Crystal, System, Functional, Remark, ⟨ECoN⟩ of Al, Average bond length around aluminum [Å], Mean Bader charge qB of aluminum [e], Minimum separation d_min between aluminum and hydrogen atoms [Å], Change in bond vectors far from the dopant atoms (mean) [Å]
a free-standing (-111) film of 6 cation layers cut from monoclinic (P21/c) ZrO2, "with 2 H2O taken up on each face, doped with 1 Al for Zr and 1 interstitial H per 44 Å² cell, dopants in the middle layers", r2SCAN+rVV10, not checked against measurements, 5.7, 1.942, 2.52, 2.25, 0.04